{"formula": "bare amorphous InGaZnO4", "case": "surface Zn atom (bonded to 3 O, and to Cl of the adsorbate; 1.6 Å below the adsorbate-free surface's top heavy atom) beside intact adsorbed ZnCl2, coverage 0.86 per nm²", "xc": "HSE06 ΔSCF on r²SCAN+rVV10 geometries", "remark": "its lab check passed, but had no case like this; one small patch, and a learned potential made the glass; its calibration, in a metal, may not carry over", "Zn 2p3/2 BE (vs. E_vac of the adsorbate-free surface, one-point calibration to experiment) [eV]": 1027.96}
{"formula": "hydroxyl-covered wurtzite-type ZnO(0001) bearing 5.6 bridge-bonded OH groups per square nanometer", "case": "surface Zn atom (bonded to 4 O; 1.3 Å below the adsorbate-free surface's top heavy atom; one of 3 alike) beside the adsorbed product of the step OH* + EtSH → SEt* + H2O, coverage 0.92 × 10¹⁴ cm⁻²", "xc": "PBEsol ΔSCF on r²SCAN+rVV10 geometries", "remark": "its lab check passed, but had no case like this; the slab has an unscreened polarization field; the slab's own field lowers the top's lines by roughly 0.2 eV against the substrate's; its calibration, in a metal, may not carry over; the product may have lower forms", "Zn 2p3/2 BE (vs. E_vac of the adsorbate-free surface, one-point calibration to experiment) [eV]": 1024.60}